{"compound": "Al_N in the TiN(111)/m-HfO2(001)/TiN(111) stack", "system": "interface 1, first electrode layer from the oxide, 6 titanium neighbours, N = 6.3×10¹³ cm⁻²", "method": "HSE", "remark": "one site in one model; the defect moves or rebonds away from this site; only its sign was checked against measurements", "shift of the electron barrier (positive if the effective work function rises) [eV]": 0.06}
{"compound": "interstitial H in a Mo(110)/m-HfO2(010)/Mo(110) stack", "system": "in the electrode, 3.2 Å from interface 1, 9.4×10¹³ cm⁻²", "method": "GGA-PBEsol", "remark": "one site in one model; only its sign was checked against measurements", "shift of the electron barrier (positive if the effective work function rises) [eV]": -0.03}
{"compound": "O vacancy in a stack of orthorhombic Hf0.5Zr0.5O2 between TiN(111) electrodes", "system": "1.4 Å from the outermost electrode layer at interface 2, site with 2 Hf + 3 Ti nearest neighbours, areal density 6.3×10¹³ cm⁻²", "method": "HSE", "remark": "one site in one model; the oxide holds a little charge at the Fermi level; run without spin; only its sign was checked against measurements", "shift of the electron barrier (positive if the effective work function rises) [eV]": 0.02}
{"compound": "O on N's site in a stack of amorphous HfO2 between TaN(001) electrodes with 4.8 more O per nm²", "system": "4.4 Å inside the electrode from interface 1, at a site bonded to 6 Ta, 8.0×10¹³ per cm²", "method": "HSE", "remark": "one site in one model; only its sign was checked against measurements", "shift of the electron barrier (positive if the effective work function rises) [eV]": 0.01}
{"compound": "Ti vacancy in a stack of monoclinic ZrO2(010) between TiN(001) electrodes with 5.5 more O per nm²", "system": "interface 1, electrode-side interfacial plane, coordination 5 N + 1 O, 9.2×10^13 cm^-2", "method": "HSE", "remark": "one site in one model; only its sign was checked against measurements", "shift of the electron barrier (positive if the effective work function rises) [eV]": -0.02}
{"compound": "nitrogen interstitial in an amorphous Al2O3 capacitor stack with Mo(110) electrodes", "system": "1.3 Å from the terminating plane of the electrode at interface 1, density per area 8.9×10¹³ cm⁻²", "method": "HSE", "remark": "one site in one model; only its sign was checked against measurements", "shift of the electron barrier (positive if the effective work function rises) [eV]": -0.08}
{"compound": "Al on Zr's site in a stack of orthorhombic Hf0.5Zr0.5O2 between W(001) electrodes with 6.0 more O per nm²", "system": "3.1 Å from the electrode's outer plane at interface 1, in the orthorhombic Hf0.5Zr0.5O2, at a site bonded to 7 O, 7.5×10¹³ per cm²", "method": "HSE", "remark": "one site in one model; only its sign was checked against measurements", "shift of the electron barrier (positive if the effective work function rises) [eV]": -0.05}
{"compound": "F in place of O in the a-Al2O3 stack between TaN(001) electrodes, with an added 4.8 O/nm²", "system": "2.1 Å from the outermost electrode layer at interface 1, site with 2 Al + 1 Ta nearest neighbours, areal density 8.0×10¹³ cm⁻²", "method": "GGA-PBEsol", "remark": "one site in one model; only its sign was checked against measurements", "shift of the electron barrier (positive if the effective work function rises) [eV]": -0.14}
{"compound": "O_i in a supercell of amorphous Al2O3 between TiN(001) electrode slabs", "system": "in the electrode, 2.5 Å from interface 1, 8.6×10¹³ cm⁻²", "method": "r²SCAN", "remark": "one site in one model; the defect moves or rebonds away from this site; includes a wider rearrangement of the stack; only its sign was checked against measurements", "shift of the electron barrier (positive if the effective work function rises) [eV]": -0.09}
{"compound": "Nb on Hf's site in a stack of monoclinic HfO2(001) between Ti3AlC(001) electrodes", "system": "2.2 Å from the electrode's outer plane at interface 1, at a site bonded to 6 O, 7.5×10¹³ per cm²", "method": "r²SCAN", "remark": "one site in one model; only its sign was checked against measurements", "shift of the electron barrier (positive if the effective work function rises) [eV]": 0.33}
{"compound": "interstitial O in a W(110)/m-HfO2(010)/W(110) stack", "system": "1.7 Å from the terminating plane of the electrode at interface 1, density per area 9.4×10¹³ cm⁻²", "method": "r²SCAN", "remark": "one site in one model; only its sign was checked against measurements", "shift of the electron barrier (positive if the effective work function rises) [eV]": 0.07}
{"compound": "interstitial F in a stack of a-Al2O3 between W(110) electrodes, O-enriched by 6.2 per nm²", "system": "1.8 Å from the terminating plane of the electrode at interface 1, density per area 8.8×10¹³ cm⁻²", "method": "r²SCAN", "remark": "one site in one model; only its sign was checked against measurements", "shift of the electron barrier (positive if the effective work function rises) [eV]": 0.23}